First-principles data

Q: What does r²SCAN give for ordered Sc₀.₂₅Al₀.₇₅N in Pm, No. 6 (biaxially strained by +3% in the (100) plane)?
A: The E_strained − E_unstrained is 20.09 meV/atom and the mean in-plane stress (negative in compression) is 9.099 GPa.